Computed values

silicon-rich hydrogenated amorphous silicon nitride (SiN:H) with 13% H (modelled as Si52N56H16), reaction Si-Si + HCl → Si-Cl + H-Si of one molecule with one Si-Si bond, at one 2.43 Å bond picked for a low transition state, with the attacked Si bonded to 3 N and 1 Si, and the leaving Si to 1 H, 2 N and 1 Si at angles of 106°, 110° and 117° to the bond, in the product
functional: r²SCAN+rVV10
remark: the glass is a bond-switching model; other bonds change too; the attacked bond doesn't fully break
separation between the attacked Si and the departing Si: 2.88 Å
distance between the attacked Si and the Cl of the molecule: 2.19 Å
r(Cl_mol···H_transferred): 2.46 Å
leaving Si–transferred H separation: 1.50 Å

TiBr4 adsorbed on Al-terminated γ-TiAl(110) precovered with 3.7 CH3CH(CH2)CH3 per nm², 1.37 nm² surface supercell
functional: optB88-vdW//rev-vdW-DF2
remark: may include a further rebuilding of the surface; a rough estimate, and no saddle
barrier to passage of the molecule through the surface layer, measured from the gas phase: 0.77 eV